Crystal & System & Functional & Remark & Relative energy ΔE referenced to 0.5 perovskite SrZrO$_{3}$ and 0.5 perovskite SrSnO$_{3}$ [meV per formula unit] \\
\hline
perovskite SrZrO3 with 4 Sn for Zr in 8 formula units & one quasi-random cell, stress-free & HSE06 on r2SCAN+rVV10 geometries & not checked against measurements & -37.6 \\